Computed values

LC-ωPBE-D3(BJ)/SMD//B3LYP-D4 run on aqueous Si–Si bond cleavage in SiH2(OH)-SiH3 (a cluster model of silicon) by H2O with the assistance of NH3, 3 further explicit waters, etchant at 1 mol/L, associative path (remark: this method missed its lab check) finished: relative free energy of the product complex (PC) at 25 °C, with the sum of the isolated reactants set to zero = -79.0 kJ/mol
ωB97M-V/SMD//B3LYP-D4 run on aqueous cleavage of the Si-O bond of Si(OH)3-OAs(OH)2 (a cluster model of arsenic-doped oxide) by HF with HCl, 3 further explicit waters, etchant at 1 mol/L, its parts already together, associative path (remark: this method missed its lab check) finished: relative free energy of the product complex (PC) at 25 °C, with the sum of the isolated reactants set to zero = -12.6 kJ/mol
ωB97M-V/SMD//B3LYP-D4 run on aqueous cleavage of the Si-N bond of SiCl(OH)2-NHSiH3 (a cluster model of nitride with leftover Cl) by H2PO4⁻, 3 further explicit waters, etchant at 1 mol/L, associative path (remark: this method missed its lab check) finished: relative free energy of the product complex (PC) at 25 °C, with the sum of the isolated reactants set to zero = -21.9 kJ/mol
ωB97M-V/C-PCM//B3LYP-D4 run on neutral aqueous hydrolysis of Si(OH)2F–OSiH3 (a cluster mimicking SiO2) at the Si–O bond, 2 further explicit waters, in pure water, associative path (remark: this method missed its lab check) finished: relative free energy of the product complex (PC) at 25 °C, with the sum of the isolated reactants set to zero = 26.6 kJ/mol
r2SCAN-D4/SMD//B3LYP-D4 run on Si-O bond breaking by HF(aq) in SiO2 modeled as a SiF3-OSiH3 cluster, 6 further explicit waters, etchant at 1 mol/L, associative path (remark: this method missed its lab check) finished: relative free energy of the product complex (PC) at 25 °C, with the sum of the isolated reactants set to zero = -4.8 kJ/mol
ωB97M-V/C-PCM//B3LYP-D4 run on wet-etch step in which HF in water breaks the Ge-O bond of Ge(OH)3-OSiH3 (cluster model of the oxide formed on SiGe), 4 further explicit waters, etchant at 1 mol/L, associative path (remark: this method missed its lab check) finished: relative free energy of the product complex (PC) at 25 °C, with the sum of the isolated reactants set to zero = 21.7 kJ/mol
DLPNO-CCSD(T)/CBS//B3LYP-D4 plus ωB97M-V/SMD solvation run on attack of aqueous F⁻, accompanied by NH4⁺, on SiGe (modeled by the SiH3-GeH3 cluster) with rupture of the Si–Ge bond, 3 further explicit waters, etchant at 1 mol/L, its parts already together, associative path (remark: this method missed its lab check) finished: relative free energy of the product complex (PC) at 25 °C, with the sum of the isolated reactants set to zero = -13.3 kJ/mol
LC-ωPBE-D3(BJ)/SMD//B3LYP-D4 run on aqueous etch step in which HF plus H3O⁺ breaks the Si-O bond of Si(OH)F2-OH, 3 further explicit waters, etchant at 1 mol/L, its parts already together, associative path (remark: this method missed its lab check) finished: relative free energy of the product complex (PC) at 25 °C, with the sum of the isolated reactants set to zero = 15.4 kJ/mol
PBE0-D3(BJ)/SMD//B3LYP-D4 run on aqueous-phase oxidation of Si(GeH3)(OH)F-GeH3 (a cluster representing SiGe) at the Si-Ge bond by the HO2⁻ ion, 3 further explicit waters, etchant at 1 mol/L, multistep oxidation (remark: this method missed its lab check) finished: relative free energy of the product complex (PC) at 25 °C, with the sum of the isolated reactants set to zero = -468.2 kJ/mol
ωB97M-V/C-PCM//B3LYP-D4 run on the aqueous cleavage of the Si-Si bond of SiH(SiH3)2-SiH3 (a cluster model of silicon) by OH⁻, 3 further explicit waters, etchant at 1 mol/L, associative path (remark: this method missed its lab check) finished: relative free energy of the product complex (PC) at 25 °C, with the sum of the isolated reactants set to zero = -50.8 kJ/mol
LC-ωPBE-D3(BJ)/SMD//B3LYP-D4 run on Sn-O bond breaking by HF(aq) in SnO2 modeled as a Sn(OH)3-OSn(OH)3 cluster, 4 further explicit waters, etchant at 1 mol/L, a path on which the metal first binds the new group (remark: this method missed its lab check; includes the metal's uptake of water; the metal may hold too few waters; forms with a further bridge, which can be much lower, were left out) finished: relative free energy of the product complex (PC) at 25 °C, with the sum of the isolated reactants set to zero = -108.8 kJ/mol
ωB97M-V/C-PCM//B3LYP-D4 run on cleavage of the Si–Si bond in the Si cluster model Si(SiH3)(OH)2-SiH3 by aqueous HF2⁻, 6 further explicit waters, etchant at 1 mol/L, associative path (remark: this method missed its lab check) finished: relative free energy of the product complex (PC) at 25 °C, with the sum of the isolated reactants set to zero = -108.0 kJ/mol
r2SCAN-D4/SMD//B3LYP-D4 run on Si(NH2)(OH)2-NH2 + HO2⁻ (O-O intact) in aqueous solution, Si-N bond cleavage (silicon nitride cluster model), 3 further explicit waters, etchant at 1 mol/L, associative path (remark: this method missed its lab check) finished: relative free energy of the product complex (PC) at 25 °C, with the sum of the isolated reactants set to zero = -43.4 kJ/mol
ωB97M-V/C-PCM//B3LYP-D4 run on HF-assisted oxidation by H2O2 in water of the Ge-Si bond in a Ge(SiH3)2(OH)-SiH3 cluster representing SiGe, 3 further explicit waters, etchant at 1 mol/L, its parts already together, multistep oxidation (remark: this method missed its lab check) finished: relative free energy of the product complex (PC) at 25 °C, with the sum of the isolated reactants set to zero = -432.5 kJ/mol
PBE0-D3(BJ)/SMD//B3LYP-D4 run on breaking of the Si-N bond of the SiN_x model cluster Si(NHSiH3)3-NH2 by the H3PO4/H3O⁺ pair in water, 3 further explicit waters, etchant at 1 mol/L, its parts already together, associative path (remark: this method missed its lab check) finished: relative free energy of the product complex (PC) at 25 °C, with the sum of the isolated reactants set to zero = -89.2 kJ/mol
PBE0-D3(BJ)/SMD//B3LYP-D4 run on neutral aqueous hydrolysis of Ga(OH)2(H2O)–AsH2 (a cluster mimicking GaAs) at the Ga–As bond, 3 further explicit waters, in pure water, hydrolysis (remark: this method missed its lab check; includes the metal's uptake of water; the metal may hold too few waters) finished: relative free energy of the product complex (PC) at 25 °C, with the sum of the isolated reactants set to zero = 6.3 kJ/mol